Computed values

r2SCAN meta-GGA gives strained In$_{0.5}$Al$_{0.5}$As/In$_{0.5}$Ga$_{0.5}$As(001) heterojunction with pseudomorphic In$_{0.5}$Al$_{0.5}$As (IF1) (remark: the alloy is an ordered stand-in; not checked against measurements) a conduction band offset (CBM of In0.5Al0.5As less that of In0.5Ga0.5As) of 0.66 eV.

r2SCAN+rVV10 predicts that monolayer MoS$_2$ supported by a polar CuInP$_2$Se$_6$ monolayer (2×2-on-1×1 heterostructure, misfit strain in the polar layer, its Cu side in contact, its dipole directed toward MoS$_2$) (remark: not checked against measurements) has a CB offset of MoS$_2$ measured from the polar layer's CB edge of -0.321 eV and an E$_{CBM}$(MoS$_2$) − E$_{vac}$(below the polar layer) of -4.671 eV.

HISS gives a stack of pseudomorphic In0.5Ga0.5P on GaAs(001) (interface 2) (remark: the alloy is an ordered stand-in; not checked against measurements) a conduction band offset (CBM of In0.5Ga0.5P less that of GaAs) of 0.14 eV.

r2SCAN+rVV10 gives monolayer GaSe-type AlS on a polar monolayer of α-In2Se3 (2×2 on √3×√3 cells, rotated by 30°, the polar layer strained to fit, the polar layer's dipole towards GaSe-type AlS, which lies on its fourfold side) (remark: not checked against measurements) a conduction band offset (GaSe-type AlS's edge minus the polar layer's) of 0.239 eV and a conduction band edge of GaSe-type AlS relative to the vacuum below the polar layer of -5.420 eV.

optB86b-vdW predicts that monolayer HfSe$_2$ supported by a polar CuInP$_2$Se$_6$ monolayer (HfSe$_2$ on the polar layer's Cu-bearing face, √3×√3 on 1×1 cells twisted by 30°, polar layer strained to fit with its dipole pointing at the interface) (remark: not checked against measurements) has a CB offset of HfSe$_2$ measured from the polar layer's CB edge of -0.466 eV and an E$_{CBM}$(HfSe$_2$) − E$_{vac}$(below the polar layer) of -5.355 eV.

HSE06 hybrid DFT gives a stack of pseudomorphic GaP on Si(001) (IF1) (remark: not checked against measurements) a conduction band offset (CBM of GaP less that of Si) of 0.33 eV.

r2SCAN+rVV10 gives monolayer SnSe$_2$ supported by a polar CuInP$_2$Se$_6$ monolayer (√3×√3 SnSe$_2$ on the Cu-free side of the 1×1 polar layer, rotated 30°, polar layer strained to match and polarized away from the interface) (remark: not checked against measurements) a CB offset of SnSe$_2$ measured from the polar layer's CB edge of -0.068 eV and an E$_{CBM}$(SnSe$_2$) − E$_{vac}$(below the polar layer) of -4.755 eV.

HSE06 hybrid DFT predicts that a stack of pseudomorphic Ge on Si(001) (IF1) (remark: not checked against measurements) has a conduction band offset (CBM of Si less that of Ge) of -0.28 eV.